Computed values

r2SCAN run on Rh6IrGa (P4/mmm) finished: volume-normalised absorption cross-section of a small spherical particle in water over 400–700 nm = 8.2 μm²/μm³, volume-normalised absorption cross-section of a small spherical particle in water over 700–1350 nm = 1.7 μm²/μm³
r2SCAN run on Zr4RhC2 (Cmcm) finished: volume-normalised absorption cross-section of a small spherical particle in water over 400–700 nm = 16 μm²/μm³, volume-normalised absorption cross-section of a small spherical particle in water over 700–1350 nm = 5.7 μm²/μm³
r2SCAN+rVV10 run on WMoTeSe2S (P3m1) finished: volume-normalised absorption cross-section of a small spherical particle in water over 400–700 nm = 5.8 μm²/μm³, volume-normalised absorption cross-section of a small spherical particle in water over 700–1350 nm = 0.71 μm²/μm³
r2SCAN run on BaCa3Al8 (P3m1) finished: volume-normalised absorption cross-section of a small spherical particle in water over 400–700 nm = 15 μm²/μm³, volume-normalised absorption cross-section of a small spherical particle in water over 700–1350 nm = 4.9 μm²/μm³
r2SCAN run on La5Rh2Ge5 (C2/m) finished: volume-normalised absorption cross-section of a small spherical particle in water over 400–700 nm = 16 μm²/μm³, volume-normalised absorption cross-section of a small spherical particle in water over 700–1350 nm = 6.5 μm²/μm³
r2SCAN run on ZrCo4Ag (F-43m) finished: volume-normalised absorption cross-section of a small spherical particle in water over 400–700 nm = 15 μm²/μm³, volume-normalised absorption cross-section of a small spherical particle in water over 700–1350 nm = 3.9 μm²/μm³
r2SCAN run on PrFe4P12 (Im-3) finished: volume-normalised absorption cross-section of a small spherical particle in water over 400–700 nm = 5.0 μm²/μm³, volume-normalised absorption cross-section of a small spherical particle in water over 700–1350 nm = 0.85 μm²/μm³
r2SCAN run on V3C (Pmmn) finished: volume-normalised absorption cross-section of a small spherical particle in water over 400–700 nm = 10 μm²/μm³, volume-normalised absorption cross-section of a small spherical particle in water over 700–1350 nm = 3.7 μm²/μm³
r2SCAN run on Sc2Ni4AlSi3 (P-4m2) finished: volume-normalised absorption cross-section of a small spherical particle in water over 400–700 nm = 19 μm²/μm³, volume-normalised absorption cross-section of a small spherical particle in water over 700–1350 nm = 7.3 μm²/μm³
r2SCAN run on Ba2GaSn3 (Pmm2) finished: volume-normalised absorption cross-section of a small spherical particle in water over 400–700 nm = 16 μm²/μm³, volume-normalised absorption cross-section of a small spherical particle in water over 700–1350 nm = 9.7 μm²/μm³
r2SCAN run on ScZrIrPd (F-43m) finished: volume-normalised absorption cross-section of a small spherical particle in water over 400–700 nm = 21 μm²/μm³, volume-normalised absorption cross-section of a small spherical particle in water over 700–1350 nm = 5.8 μm²/μm³
r2SCAN run on AuCu3-type UGe3 (Pm-3m) finished: volume-normalised absorption cross-section of a small spherical particle in water over 400–700 nm = 11 μm²/μm³, volume-normalised absorption cross-section of a small spherical particle in water over 700–1350 nm = 4.0 μm²/μm³